{"formula": "Ga1 Ge1 Hf2", "sg": "P2₁/m", "xc": "r²SCAN", "average Bader volume of Hf [Å3]": 15.6, "average Bader volume of Ga [Å3]": 19.9, "average Bader volume of Ge [Å3]": 21.8}
{"formula": "Cr1 Ni6 Rh2", "sg": "C2/m", "xc": "r²SCAN", "average Bader volume of Cr [Å3]": 9.5, "average Bader volume of Ni [Å3]": 10.9, "average Bader volume of Rh [Å3]": 14.8}